{"formula": "GaB3N2P2", "sg": "P-6m2, No. 187", "case": "same cell size and shape as AlB3N2P2", "xc": "GFN1-xTB (tight binding)", "calculated E_gap [eV]": 0.3}